Co(cyclo[CCHCHCHCH]) adsorbed on Co/Si-terminated CoSi2(110); r²SCAN+rVV10//rev-vdW-DF2 (remark: the same calculation in rev-vdW-DF2 missed its lab check); formation energy, ΔE_form, using solid Co, CH4 gas and H2 gas as references 5.39 eV
ferroelectric orthorhombic (Pca2_1) Hf0.75Zr0.25O2 with 4.69% uncompensated oxygen vacancies (per O site), no applied stress, one SQS realization with cell contents Hf24Zr8O61; r²SCAN+rVV10; cell volume normalised by the number of cation sites 33.13 Å3; average anion off-centering along the polar direction, relative to the fluorite sites 0.292 angstrom
amorphous Si3N4 with 4.3 NH2 and 4.3 NH per 100 Å² of surface, tetrakis(dimethylamido)hafnium adsorbed on a full inhibitor layer of hexafluoroacetylacetone (enol) (bound by Hhfac + NH2* → C5HO2F6* + NH3; 1.7 per nm²), less one molecule per cell,, 1.16 nm² periodic slab model; rev-vdW-DF2//r²SCAN+rVV10 (remark: not checked against measurements; one patch of a glass that a learned potential made; the slab has a lower form); E_ads of the molecule (negative = bound) -0.90 eV
atomic Cl adsorbed on α-cristobalite SiO2(101) with 2.4 OSiMe3 and 2.4 OH per nm², coverage of 0.61 nm⁻²; rev-vdW-DF2//r²SCAN+rVV10 (remark: not checked against measurements; one of several forms of this termination; at best metastable, as a reacted form is lower in r2SCAN+rVV10); adsorption energy, negative when adsorption is favourable -0.71 eV; binding energy relative to ½ Cl2 (negative = more stable than ½ Cl2) 0.70 eV
amorphous indium-gallium oxide (3:1 In:Ga), O atom (neighbours Ga at 1.84 Å (which has 4 O), In at 2.10 Å (6 O), In at 2.17 Å (6 O); 2.51 Å from the defect) at an O vacancy (charge 0; the missing O was bonded to 1 In and 2 Ga; nearest metals Ga at 1.5 Å, In at 1.9 Å, Ga at 2.4 Å, Ga at 2.7 Å and Ga at 3.5 Å), broadening width 1 eV, energies corrected to reproduce the experimental peak in ZnO; LAK with a full core hole on r²SCAN geometries (remark: such values missed their lab check; a learned potential made the glass); O K-edge XANES peak energy (peak 5 of 5) 546.9 eV
low-k organosilicate glass (SiCOH) with a 2:3 CH3:Si ratio (Si27C18O45H54 supercell), one HCl molecule, at rest in the deepest energy well of a single cell, centered 3.13 Å from the closest atom of the undisturbed matrix, with a closest contact of 1.93 Å between H and O; r²SCAN+rVV10 (remark: the glass is a bond-switching model); largest harmonic wavenumber of the guest species with the host immobilized 2710 cm^-1; 2nd highest harmonic eigenfrequency of the guest with the glass immobilised 460 cm^-1; 3rd highest harmonic eigenfrequency of the guest with the glass immobilised 370 cm^-1; ω_harm of the guest (4th highest mode, fixed host) 100 cm^-1; ω_harm of the guest (5th highest mode, fixed host) 80 cm^-1; ω_harm of the guest (6th highest mode, fixed host) 40 cm^-1
CrTa2B2 in P4/mbm, #127, at the r2SCAN equilibrium geometry; PBEsol + Boltzmann transport with a constant mean free path (remark: not checked against measurements); transverse Lorentz-force magnetoresistance Δρ/ρ (mean over three axes, B × MFP = 100 T nm) 2.7 %; transverse Lorentz-force magnetoresistance Δρ/ρ (mean over three axes, B × MFP = 1000 T nm) 79 %; orbital Δρ_∥/ρ_0 averaged over three axes at Bℓ = 100 T·nm 1.2 %; orbital Δρ_∥/ρ_0 averaged over three axes at Bℓ = 1000 T·nm 16 %
surface reaction HI(ads) + O(ads) → OH(ads) + I(ads) on Ru(0001) bearing 11.8 preadsorbed O per nm², periodic surface cell of 1.02 square nanometres; harmonic transition-state theory on r²SCAN+rVV10//rev-vdW-DF2 (remark: the same calculation in rev-vdW-DF2 missed its lab check on clean surfaces' barriers); base-10 logarithm of the per-site forward rate constant in s⁻¹ at 200 °C and unit coverages 8.7; base-10 logarithm of the per-site forward rate constant in s⁻¹ at 300 °C and unit coverages 9.3; base-10 logarithm of the per-site forward rate constant in s⁻¹ at 400 °C and unit coverages 9.8; 300 °C reverse rate constant per site at unit coverages, log10(k/s⁻¹) -0.8
Ir(111), with a quarter layer of O in fcc hollows (2×2), surface O atom (bonded to 2 Ir, and to Ta of the adsorbate; 0.5 Å above the adsorbate-free surface's top heavy atom) beside reacted Ta(NMe2)5 (split into C10H28N5Ta (on Ir and O) and 2 × H (on Ir)), coverage 0.98 per nm²; r²SCAN+rVV10 (remark: other products may be lower); length of the shortest oxygen–iridium bond 2.12 angstrom; longest O-Ir bond distance 2.13 angstrom; interatomic distance of the O-Ta bond (substrate to adsorbate) 1.99 angstrom
Si (001) (2×1 phase, H-capped elsewhere), band of the Ge-H stretch of GeH bonded to Ge and two Si (one mode per cell) at the reacting site after the step AsH3(g) → AsH2* + H* (at the two atoms of one dimer (bare Ge and bare Ge)), slab model with a cell area of 2.4 nm²; DFT-PBEsol (remark: the product may have lower forms); harmonic normal-mode frequency 2007 cm^-1
Si–Si oxidation by HO2⁻(aq) in silicon modeled as the Si(SiH3)2(OH)-SiH3 cluster, with 2 extra water molecules treated explicitly, 1 mol L⁻¹ etchant, oxidation via a multistep mechanism; LC-ωPBE-D3(BJ)/SMD//B3LYP-D4 (remark: this method missed its lab check; the change with temperature is unreliable); log10 k (Eyring, per bond, k in s⁻¹, 80 °C, 1 M etchant) 5.0
amorphous InGaZnO4, 12 O atoms (those within 4 Å of the defect) at an O vacancy (charge 0; the missing O was bonded to 1 In, 1 Ga and 1 Zn; nearest metals In at 1.4 Å, Ga at 1.6 Å, Zn at 2.3 Å, Zn at 2.8 Å and Zn at 3.0 Å); DFT-r2SCAN (remark: not checked against measurements; a learned potential made the glass); mean initial-state chemical shift in O 1s binding energy with respect to the same sites in the defect-free host 0.11 eV